First-principles data

DFT (r2SCAN) predicts that trigonal Rh<sub>3</sub>Si<sub>2</sub> (#164) has a real part ε<sub>1</sub> of the complex permittivity for 633 nm light of 1.2 and an imaginary part of the relative permittivity at 633 nm of 19.
DFT (r2SCAN) gives tetragonal Ga<sub>3</sub>Sn<sub>5</sub> (#123) a lightness in the CIE L*a*b* color space of 94, a CIELAB red-green coordinate a* of 3, a b* coordinate in CIELAB colour space of -1 and a metric chroma C*<sub>ab</sub> of 3.
r2SCAN+U predicts that TlNiO3 (P21/c) has an n-type DOS effective mass of 0.85 mₑ, an effective density of states in the conduction band at 300 K of 2e+19 cm⁻³, a spacing of the two lowest conduction bands in the spin channel of the CBM of 0.45 eV, an energy separation to the opposite-spin conduction band minimum of 0.49 eV, a hole effective mass m<sub>h</sub>* of 0.78 mₑ and a hole density-of-states effective mass of 0.70 mₑ.
DFT (r2SCAN) predicts that tetragonal Sc<sub>3</sub>Ni<sub>4</sub>B<sub>4</sub>C<sub>3</sub> (#139) has a Bader volume averaged over Sc sites of 9.6 Å³, a Bader volume averaged over Ni sites of 11.5 Å³, a Bader volume averaged over B sites of 6.3 Å³ and a Bader volume averaged over C sites of 15.0 Å³.
DFT (r2SCAN) predicts that monoclinic Ba<sub>5</sub>Ge<sub>4</sub> (#12) (remark: metallic, and in good metals electrons carry most of the heat) has a B/G ratio of 1.61, a longitudinal sound velocity of 3.14 km s⁻¹, a speed of sound (transverse waves) of 1.83 km s⁻¹, an average sound velocity of 2.03 km s⁻¹, a Debye temperature (Θ<sub>D</sub>) of 185 K and a lower limit of lattice thermal conductivity of 0.35 W m-1 K-1.
DFT (r2SCAN) predicts that rhombohedral Ca<sub>4</sub>Ag<sub>2</sub>Zn (#166) has an unscreened free-carrier plasma energy ħω_p of 3.49 eV, a smallest eigenvalue of the unscreened plasma frequency tensor of 3.43 eV, a lowest-energy plasmon of 10.22 eV, a localised surface plasmon Q factor (−ε<sub>1</sub>/ε<sub>2</sub>) for 633 nm light of 2.0, an opaque-surface solar absorptance α<sub>sol</sub> of 30 % and a luminous transmittance T<sub>lum</sub> for a 10 nm thin film of 61 %.
DFT (r2SCAN) predicts that orthorhombic ScMg<sub>2</sub>Pt<sub>2</sub> (#59) has a reflectance dip wavelength of 450 nm and a reflectance at the dip minimum of 38 %.
DFT (r2SCAN) predicts that tetragonal MgRhIn<sub>5</sub> (#123) has an unscreened plasma frequency of 6.02 eV, a Fermi-surface rms average of v<sub>F</sub> of 8.87 ×10⁵ m/s, a product of electrical resistivity ρ and carrier mean free path λ of 12.8 ×10⁻¹⁶ Ω m², a minimum plasma energy ħω_p of 5.69 eV, a maximum plasma energy ħω_p of 6.18 eV and a resistivity × MFP along the best axis of 12.7 ×10⁻¹⁶ Ω m².
DFT (r2SCAN) gives tetragonal VWMo (#107) a V<sub>zz</sub>(V) of 0.08 ×10²¹ V/m², an asymmetry parameter η of the V EFG tensor of 0.00, a magnitude of the V quadrupole coupling constant of 0.099 MHz, a frequency of the uppermost V NQR line of 0.021 MHz, a V<sub>zz</sub>(W) of -0.69 ×10²¹ V/m² and an asymmetry parameter η of the W EFG tensor of 0.00.
DFT (r2SCAN) gives trigonal CuZnGaF<sub>6</sub> (#163) an imaginary part of the interband dielectric function at 0.5 eV of 0.57, an imaginary part of the interband dielectric function at 0.75 eV of 0.54, an imaginary part of the interband dielectric function at 1 eV of 0.50, an imaginary part of the interband dielectric function at 1.25 eV of 0.47, an imaginary part of the interband dielectric function at 1.5 eV of 0.44 and an imaginary part of the interband dielectric function at 2 eV of 0.44.
hybrid DFT (HSE06) predicts that triclinic C<sub>16</sub>H<sub>14</sub>ClNO<sub>4</sub> (#2) has a calculated direct band gap of 2.88 eV and a calculated band gap including spin-orbit coupling of 2.87 eV.
hybrid DFT (HSE06) predicts that Ca₂ScAlSe₅ (Cmc2₁) has a calculated direct band gap of 2.49 eV and a calculated band gap including spin-orbit coupling of 2.26 eV.
DFT (r2SCAN) predicts that SrIn3 (P63/mmc) has a reflectivity at 450 nm of 63 %, a reflectivity at 550 nm of 71 %, a reflectivity at 633 nm of 73 % and a reflectivity at 650 nm of 73 %.
r2SCAN+U predicts that monoclinic BaMoF<sub>7</sub> (#11) has a dE_g/dP of 1.1 meV/GPa, a calculated band-gap deformation potential dE_g/d ln V of -0.05 eV, a calculated hydrostatic deformation potential of the lowest direct gap (dE/d ln V) of 0.01 eV, a logarithmic derivative of the magnetic moment with respect to volume of 0.04 and an incompressibility K of 45.5 GPa.
r2SCAN+rVV10 gives monoclinic La<sub>6</sub>SnS<sub>5</sub> (#12) an elastic constant C<sub>46</sub> of 26.9 GPa.
DFT (r2SCAN) gives monoclinic Ti<sub>6</sub>C<sub>2</sub>O<sub>2</sub>N (#12) a density of states at the Fermi level of 0.47 per eV per atom.
r2SCAN+rVV10 gives C16H13BrO (P-1) an E above hull of 188 meV atom⁻¹, an energy of cohesion of 5.15 eV/atom and a ρ of 1.62 g/cc.
DFT (r2SCAN) gives tetragonal Sc<sub>5</sub>Ru<sub>4</sub>Al (#123) a mean interband ε″ (800–2500 nm) of 16.
DFT (r2SCAN) gives Tl2TcF7 (C2/c) an abs(m<sub>spin</sub>) on Tc (SOC) of 1.14 μ_B.
r2SCAN+rVV10 gives rhombohedral PtAuBi<sub>6</sub> (#148) a lightness in the CIE L*a*b* color space of 87, a CIELAB red-green coordinate a* of 2, a b* coordinate in CIELAB colour space of 1 and a metric chroma C*<sub>ab</sub> of 2.
DFT (r2SCAN) gives cubic V<sub>3</sub>GaN (#221) a real part ε<sub>1</sub> of the complex permittivity for 633 nm light of 6.8 and an imaginary part of the relative permittivity at 633 nm of 22.
r2SCAN+rVV10 predicts that tetragonal CaLaBi (#139) has an imaginary part of the interband dielectric function at 0.5 eV of 6.2, an imaginary part of the interband dielectric function at 0.75 eV of 12, an imaginary part of the interband dielectric function at 1 eV of 13, an imaginary part of the interband dielectric function at 1.25 eV of 14, an imaginary part of the interband dielectric function at 1.5 eV of 11 and an imaginary part of the interband dielectric function at 2 eV of 6.6.
DFT (r2SCAN) gives Mg2Pd2Zn15 (R-3m) an E<sub>f</sub> of -0.2 eV/atom.
DFT (r2SCAN) gives monoclinic BaAu<sub>4</sub>Sn (#12) a V<sub>zz</sub>(Ba) of -7.45 ×10²¹ V/m², an asymmetry parameter η of the Ba EFG tensor of 0.22, a magnitude of the Ba quadrupole coupling constant of 42.5 MHz, a frequency of the uppermost Ba NQR line of 21.4 MHz, a V<sub>zz</sub>(Sn) of 6.33 ×10²¹ V/m² and an asymmetry parameter η of the Sn EFG tensor of 0.54.